Calculated properties

According to r2SCAN, Sr4PdPt (P4/mmm, #123) has an imaginary part of the interband dielectric function at 0.5 eV of 39, an imaginary part of the interband dielectric function at 0.75 eV of 30, an imaginary part of the interband dielectric function at 1 eV of 27, an imaginary part of the interband dielectric function at 1.25 eV of 28, an imaginary part of the interband dielectric function at 1.5 eV of 26 and an imaginary part of the interband dielectric function at 2 eV of 12.